Calculated properties

AgPb3 (Fm-3m, no. 225) / DFT-LDA / computed band gap Eg: 0.00 eV
anti-CdCl2-type Cs2O (R-3m), N substituting for O, 25% N / DFT (PBEsol) / total spin moment ms of the cell: 1 μB